{"formula": "hydrogen-terminated silicon (110) with one hydrogen atom on every surface atom", "case": "band of the Si-H stretch of SiH bonded to three Si (the lower in wavenumber of 2 such; one mode per cell) at the reacting site after the step Si-H* + SiMe3(NMe2) → Si-SiMe3* + HNMe2, 1.3 nm² surface cell", "xc": "GGA-PBEsol", "remark": "the product may have lower forms", "mean length of the stretching bonds [Å]": 1.506}
{"formula": "atomic O adsorbed on 4H-SiC(000-1), with one H on each top C atom", "case": "coverage 1.02 per nm², reacted: OH (with H from the surface, on C)", "xc": "rev-vdW-DF2//r2SCAN+rVV10", "remark": "not checked against measurements; other products may be lower", "reactive adsorption energy from the gas (negative if exothermic) [eV]": -4.21}
{"formula": "oxidative addition reaction W(CO)₅ + SiH₂Cl₂ → WH(SiHCl₂)(CO)₅ in the gas phase", "xc": "ωB97M-V//ωB97X-D3(BJ)", "remark": "this method missed its lab check on activation energies", "activation enthalpy at 298 K (from separated reactants, singlet path) [kJ/mol]": -25.4}
{"formula": "reaction Ir(acac)(CO)2* → Ir(CO)2* + acac* on Si-terminated IrSi(011) (axes b < a < c)", "case": "acac: acetylacetonate", "xc": "rev-vdW-DF2", "remark": "this method missed its lab check", "activation barrier from the adsorbed reactant [eV]": 0.16, "energy of the transition state relative to the gas-phase reactant [eV]": -2.60}